Simulation summary

r²SCAN ΔSCF predicts that the Ga-N pair (Ga(Al)–N(i)) in w-AlN (charge -3, atom: Al with 5 N at 1.85 to 2.06 Å, 2.0 Å from the defect) (remark: such values missed their lab check, which had only other elements) has a binding-energy shift of the Al 2p photoemission peak from its position in the defect-free material of -1.95 eV, an initial-state component of the aluminum 2p XPS chemical shift, referenced to the defect-free host of -1.84 eV and a ΔEB(Al 2p) due to final-state effects (vs. the pristine host) of -0.11 eV.